Calculated properties

* bulk non-polar orthorhombic (Pbcn) Hf0.5Zr0.5O2: PBEsol on r²SCAN+rVV10 geometries (remark: not checked against measurements) ΔE vs. bulk monoclinic (P21/c) 146.6 meV per cation
* bulk cubic P-43m HfO2: one-shot HSE06 on r²SCAN+rVV10 orbitals and geometries (remark: not checked against measurements) ΔE vs. bulk monoclinic (P21/c) 184.8 meV per cation
* bulk polar orthorhombic (Pca21) ZrO2: r²SCAN on r²SCAN+rVV10 geometries (remark: not checked against measurements) ΔE vs. bulk monoclinic (P21/c) 50.0 meV per cation